DFT results

[r2SCAN meta-GGA] titanium aluminum silicide (Ti2Al5Si) (P-4m2): volume = 15.1 Å³/atom
[r2SCAN meta-GGA] Pt-Ni-Al compound Pt2NiAl (P4/mmm), (221) slab: work function = 4.78 eV
[r2SCAN+D4] Bi2C2Sc2Zr (R-3m): magnetic moment = 0.00 μB/atom
[r2SCAN meta-GGA] niobium vanadium germanide (Nb4VGe3) (I4/mcm): volume = 16.2 Å³/atom
[r2SCAN meta-GGA] rhodium sulfide (Rh3S8) (R-3): shear modulus = 64 GPa, Young's modulus = 161 GPa
[r2SCAN+U+rVV10] Cu13O14 (P-1), (001) slab: surface energy = 0.46 J/m2
[r2SCAN+rVV10] calcium beryllium arsenide (CaBe2As2) (I4/mmm): magnetic moment = 0.00 μB/atom
[r2SCAN meta-GGA] AlGe2NaP4 (Pc): theoretical band gap = 1.29 eV